DFT results

Mn_5 on bare wz-ZnO(101̄0), putative global minimum, unreacted with the surface by r2SCAN+rVV10 (remark: this method missed its lab check; the flat form isn't level) => average energy per atom needed to remove all atoms of the cluster from the surface to vacuum as free atoms 2.62 eV